Computed values

compound & system & theory & remark & result \\
\hline
interstitial O at the asymmetric 53° grain boundary (12 -10 -2 3)/(-4 -6 10 13) in hcp Ru & site ranked 83 of 161 from the most stable by a learned potential, 0.77 solute atoms per nm² & LAK + Landauer transport & the same calculation in r2SCAN missed its lab check on pure metals' clean boundaries & Δγ$_{GB}$ (specific resistance change from the clean GB) 0.035 fΩ m²; resistance-area product 0.830 fΩ m²; mean electron reflection probability, (12 -10 -2 3)-grain side 53.3 %; mean electron reflection probability, (-4 -6 10 13)-grain side 60.4 %; conductance per area from the Landauer formula 0.6851 ×10¹⁵ S/m² \\
amorphous In-Zn oxide (In:Zn = 1:5) & O atom (neighbours Zn at 2.00 Å (which has 4 O), Zn at 2.01 Å (4 O), In at 2.14 Å (5 O), In at 2.21 Å (4 O); 2.61 Å from the defect) at an O vacancy (charge +1; the missing O was bonded to 2 In and 2 Zn; nearest metals In at 2.0 Å, Zn at 2.1 Å, In at 2.5 Å, Zn at 2.6 Å and Zn at 3.4 Å) & DFT-r2SCAN & not checked against measurements; a learned potential made the glass; it may ionize in a larger cell; this form is never the stable one in HSE06 & isotropic component of the ¹⁷O hyperfine tensor -65.5 MHz; smallest-magnitude principal value of the ¹⁷O hyperfine tensor -54.6 MHz; ¹⁷O HFC tensor principal value of intermediate magnitude -54.7 MHz; ¹⁷O hyperfine coupling A$_{zz}$ (largest-magnitude principal value) -87.2 MHz \\
Mo(110), with half a layer of O in threefold hollows (2×1) & N atom (bonded to 2 C and Sn, and to Mo of the surface; one of 2 alike) of intact adsorbed Sn(NMe2)4, coverage 0.89 per nm² & r2SCAN+rVV10 & - & d(N–C) 1.48 Å; d(N–Sn) 2.21 Å; adsorbate–surface N–Mo bond length 2.30 Å; z − z(top heavy atom of the adsorbate-free surface) 1.3 Å \\
amorphous AlF3 & reaction Al* + F* + HCl(g) → AlCl* + HF(g) at a top Al atom (originally bonded to 5 F), 1.39 nm² cell & RPBE//r2SCAN+rVV10 & not checked against measurements; one site of one small amorphous model & reaction energy of the ligand's uptake 0.33 eV \\
(111)-oriented SrTiO$_{3}$/SrZrO$_{3}$ perovskite superlattice & layers 1 and 3 cation planes thick, unstressed P21/c cell, pseudo-cubic axes ordered a ≤ b ≤ c, one domain at 0 K, strain held fixed & DFT-PBEsol & not checked against measurements; omits the quantum motion that keeps real SrTiO3 non-polar & minimum principal static relative permittivity 49.5; median eigenvalue of the static permittivity tensor ε$_{s}$ 59.8; largest principal component of the total (electronic + ionic) static dielectric tensor 63.8 \\
monoclinic HfO$_{2}$ & pair made of La incorporated on the Hf sublattice and interstitial H, spin magnetic moments of 1 and 0 μB in charge states +1 and 0, respectively, metastable in charge state 0 & DFT-HSE06 & such barriers missed their lab check, and real ones can be far lower & classical e⁻ capture barrier (CCD curve crossing, q$_{initial}$ = +1) 1.57 eV \\
(011) twin boundary in monoclinic ZrO$_{2}$ & - & DFT-HSE06 & not checked against measurements; the cut leaves faces that lie above the crystal's plain ones; may depend on the cell's size & work of separation (W$_{sep}$) 2.64 J m-2 \\
reaction NbH3Cp2* → NbH2Cp2* + H* on Si-terminated NbSi2(10-12) precovered with 4.9 I per nm² & slab area 2.05 × 10⁻¹⁴ cm² per cell & rev-vdW-DF2 & this method missed its lab check on clean surfaces' barriers; the surface itself rearranges; the barrier may be far too high, as the path may not begin at the reactant's lowest pose; the layer rearranges into a higher form than its reference, and a lower one may exist & activation barrier relative to the adsorbed reactant 1.87 eV \\
aqueous cleavage of the Si-O bond of SiF2-O in the ring SiF2O(SiH2O) (a cluster model of strained SiO2) by F⁻ & 3 additional explicit water molecules, 1 M etchant, associative mechanism & r2SCAN-D4/SMD//B3LYP-D4 & this method missed its lab check; no saddle was found, so a constrained structure stands in for it; in ωB97M-V/SMD it lies below a neighboring minimum, so is no barrier from that side & ΔG$_{TS1}$ relative to the sum of the isolated reactants (Si–F bond making, T = 25 °C) 30.4 kJ/mol \\
AlCl3 on alpha-cristobalite SiO2(101) bearing 4.9 surface NH2 groups per nm² & coverage 0.61 per nm², intact & r2SCAN+rVV10 & not checked against measurements; counts from the monomer, though the vapour can be largely dimers; the surface is metastable, as it has a lower form & ΔE$_{ads}$ (negative means binding) -2.33 eV \\
amorphous phase of In-Ga-Zn-O with 1:2:1 cation stoichiometry & O atom (neighbours Ga at 1.89 Å (which has 4 O), Zn at 1.95 Å (4 O), Zn at 1.99 Å (4 O); 2.45 Å from the defect) with the most spin in its sphere at interstitial H (charge 0; as H on metal; nearest metals Zn at 1.6 Å, Ga at 2.6 Å, Zn at 3.2 Å, Ga at 3.4 Å and In at 3.4 Å) & HSE06 on r2SCAN geometries & a learned potential made the glass; the structure isn't a minimum in HSE06; this form is never the stable one in HSE06 & N$_{s}$↑ − N$_{s}$↓ in the atom's PAW sphere 0.009 electrons; on-site p spin magnetisation within the PAW radius 0.245 electrons \\
zinc-blende-type GaN alloyed with Mg and Hf at cation fractions of 25% and 25%, respectively & 0 GPa, Ga$_{24}$Mg$_{12}$Hf$_{12}$N$_{48}$ quasirandom supercell, single configuration & DFT-r2SCAN & not checked against measurements & a-axis lattice constant 4.663 Å \\
*MoO$_{2}$(NH$_{3}$) → *MoO(NH$_{2}$)(OH) on β-Mo$_{2}$N(001) (Mo/N termination) & - & harmonic transition-state theory on RPBE//rev-vdW-DF2 & - & log10(k$_{f}$/s⁻¹) at 200 °C 1.1; log10(k$_{f}$/s⁻¹) at 300 °C 3.0; log10(k$_{f}$/s⁻¹) at 400 °C 4.3; log₁₀ of the backward rate constant k$_{b}$ (s⁻¹) at 300 °C 8.8 \\
free pair of neutral aluminum and argon atoms & lowest electronic state found, interaction energy divided by the bare nuclear Coulomb repulsion & scalar-relativistic r2SCAN & not checked against measurements & φ(r = 1.5 Å) 0.00488; φ(r = 1.6 Å) 0.00357; φ(r = 1.8 Å) 0.00197; φ(r = 2 Å) 0.00113; φ(r = 2.2 Å) 0.000668; φ(r = 2.4 Å) 0.000398 \\
amorphous ternary oxide containing indium and zinc in a mole ratio of 5 to 1 & In atom (with a share of the trapped electrons; neighbours O at 2.16, 2.22, 2.26, 2.26 and 2.34 Å; nearest metal Zn at 3.12 Å; 5.85 Å from the defect) at interstitial H (charge -1; as a hydroxyl; nearest metals In at 2.6 Å, In at 2.7 Å, In at 2.8 Å, In at 2.9 Å and In at 2.9 Å) & r2SCAN ΔSCF & not checked against measurements; a learned potential made the glass; it may ionize in a larger cell; metals trap two of the electrons, and in HSE06 such forms are almost never as stable as charge +1; includes a lasting rearrangement of the glass; without the cell's charged background, about 0.2 eV higher per unit of positive charge & indium 3d core-level binding energy minus its mean value in the film without defects -0.52 eV \\
Ce-doped t-Hf$_{0.5}$Zr$_{0.5}$O$_{2}$ (P42/nmc, 3.12% Ce on cation sites) & 0 GPa, Zr$_{16}$Hf$_{15}$CeO$_{64}$ quasirandom supercell, single configuration & r2SCAN+rVV10 & - & mean net Bader charge of Ce 2.42 e; mean net Bader charge of Hf 2.74 e; mean net Bader charge of Zr 2.70 e; mean net Bader charge of O -1.35 e \\